First-principles data

When the (110) surface of La2AsSe [P4/mmm] (9.1 Å film) is calculated with r2SCAN meta-GGA, the surface energy per unit area is 0.60 J m⁻².
When a (110)-oriented cubic RbKMnF6 surface [F-43m] (t_film = 5.9 Å) is calculated with r2SCAN meta-GGA, the maximum atom-resolved spin moment is 2.561 μ_B.
When a neutral O vacancy in K5PdO2I [P4/mmm] (36-atom cell, from the pure elements) is calculated with r²SCAN+D3(BJ), the ΔEf is 4.55 eV.
When Sb_V in layered perovskite Sr2VO4 (1 in every 5 substituted) is calculated with r2SCAN meta-GGA, the average DOS within approximately ±0.4 eV of the Fermi level is 0.150 states/eV per atom, the spin polarization P close to the Fermi level is 99.26 %, the total magnetic moment per cell is 5 μ_B and the maximum atom-resolved spin moment is 1.020 μ_B.
When Au_Rh in orthorhombic ZrRhP [Pnma] (1 in every 8 substituted) is calculated with r2SCAN meta-GGA, the average DOS within approximately ±0.4 eV of the Fermi level is 0.393 states/eV per atom.
We ran DFT (PBEsol) on Cu_Fe (next to 4 Fe and 8 Pt) in tetragonal Fe6CoPt2Ni [P4mm] (dopant: Cu, 16.7%) and found that its average DOS within approximately ±0.4 eV of the Fermi level is 0.865 states/eV per atom, its spin polarization P close to the Fermi level is -30.62 %, its total magnetic moment per cell is 16.19 μ_B and its maximum atom-resolved spin moment is 2.888 μ_B.
When a (10-10)-oriented rhombohedral CdSn3Se4 surface [R-3m] (t_film = 4.8 Å) is calculated with r2SCAN meta-GGA (remark: doubtful: it includes the strain energy of another functional's geometry), the surface energy per unit area is 0.22 J m⁻².
When tetragonal TiCoNiZn [I-4m2] is calculated with DFT (PBEsol) (remark: without LO-TO splitting), the highest Γ-point phonon frequency is 289 cm⁻¹.
When Nb_Ti (3-fold site) in Ti4GaC3 MAX phase (dopant: Nb, 3.12%) is calculated with r²SCAN+SOC, the average DOS within approximately ±0.4 eV of the Fermi level is 0.248 states/eV per atom.
When a (100)-oriented tetragonal Fe4CoPdNi2 surface [I4mm] (t_film = 9.0 Å) is calculated with DFT-LDA, the average DOS within approximately ±0.2 eV of the Fermi level is 0.978 states/eV per atom, the spin polarization P close to the Fermi level is -56.57 % and the maximum atom-resolved spin moment is 2.995 μ_B.
When tetragonal CoPt2Pd [P4/mmm] is calculated with DFT (PBEsol), the average DOS within approximately ±0.4 eV of the Fermi level is 1.161 states/eV per atom, the spin polarization P close to the Fermi level is -23.13 % and the maximum atom-resolved spin moment is 2.012 μ_B.
We ran r2SCAN meta-GGA on neutral V_Na in monoclinic NaNiSO4F [C2/c] (32-atom supercell, elemental reference states) (remark: not the ground state) and found that its ΔEf is 4.87 eV.
We ran r2SCAN meta-GGA on tetragonal TaCoAl2 [P4/mmm] and found that its average DOS within approximately ±0.4 eV of the Fermi level is 0.422 states/eV per atom.
When a (101)-oriented tetragonal Nb5Mn surface [P4/mmm] (t_film = 9.1 Å) is calculated with r2SCAN meta-GGA, the surface energy per unit area is 2.55 J m⁻².
When the (11-20) surface of HgGeSe [P3m1] (7.9 Å film) is calculated with r2SCAN meta-GGA, the IP is 4.84 eV.
We ran PBEsol+DMFT on a (10-10)-oriented hexagonal Co2Pd surface [P-62m] (t_film = 3.9 Å) and found that its maximum PM-phase persistent d-shell moment is 1.816 μ_B and its largest unscreened (instantaneous) d-shell local moment is 1.949 μ_B.